Calculations on an O atom (bonded to 3 In and 1 Ga at 1.96 to 2.28 Å) in amorphous In-Ga oxide (In:Ga = 2:1) (defect-free, quenched sample 4) with LAK on r2SCAN geometries (remark: such values missed their lab check; a learned potential made the glass) yield a C_Q (e²qQ/h) of ¹⁷O of -2.12 MHz.
With r²SCAN, we obtain for an O atom (bonded to 1 In and 3 Zn; 3.83 Å from the defect) at interstitial H (charge -1; as H on metal; nearest metals Zn at 1.6 Å, Zn at 1.7 Å, Zn at 2.8 Å, Zn at 3.1 Å and Zn at 3.2 Å) in amorphous In-Zn oxide (In:Zn = 1:3) (remark: not checked against measurements; a learned potential made the glass; usually not the lowest form at this charge; includes a lasting rearrangement of the glass; without the cell's charged background, about 0.2 eV higher per unit of positive charge; with the core hole its sign may differ) an O 1s binding energy shift without final-state effects, relative to the O average in the defect-free film of 0.52 eV and a ΔEB(O 1s, initial state) with respect to the same site in the defect-free cell of 0.10 eV.